Computed values

Task: estimate the r²SCAN result for MoTiSiGe3 (space group C2) (-2.25% biaxial strain in the (010) plane, other dimensions held).
Answer: lowest optical phonon at the zone centre (negative if imaginary) 134.8 cm⁻¹

Task: estimate the r²SCAN result for Pb4Cd2Se5Te (space group P-3m1).
Answer: lowest optical phonon at the zone centre (negative if imaginary) 26.35 cm⁻¹